First-principles data

crystal & space group & functional & remark & formation energy [eV atom⁻¹] \\
\hline
Fr$_{4}$AgAu$_{3}$S$_{4}$ & C2/m, monoclinic & PBEsol & - & -0.70 \\
RbTlO & R3m, rhombohedral & MACE-MPA-0 (machine-learned potential) & - & -0.97 \\
LaTi$_{2}$CoPd & I4mm, tetragonal & MS-B86bl & - & -0.36 \\
CaPb$_{3}$Te$_{2}$Br$_{4}$ & Pm, monoclinic & LDA & doubtful: it includes the strain energy of another functional's geometry & -1.12 \\